Q: What does rev-vdW-DF2 give for the band of the scissor of NH2 bonded to Si (4 modes per cell) at the reacting site before the step N-H* + HfCl4 → N-HfCl3* + HCl on fully passivated Si(100)-2×1 with one NH2 on each dimer atom along one side of the row and one H on each along the other (in-plane cell area of 1.2 nm²)?
A: The intensity-weighted average harmonic wavenumber is 1524 cm-1.

Task: estimate the DFT-r2SCAN result for the (B(Si)–Na(i)) defect complex in low quartz (SiO2) (charge 0, C1 symmetry, local vibrational mode: the highest of 3, mostly of atoms other than the defect's B, in a phonon gap) (remark: its lab check passed, but had no case like this).
Answer: mode frequency (harmonic) 988 cm-1